Formula  Symmetry  Case  measured  Theory  Calculated band gap E_g [eV]
Cs₂IBr  Fm3̄m  (001) biaxial strain, ε = -0.8%  -  PBEsol0  5.86
wurtzite AlSb  -  [112̄0], [0001] shear strain component = +2.25%  unstrained AlSb (F-43m): band gap = 1.62 eV (300 K)  DFT-PBEsol  0.94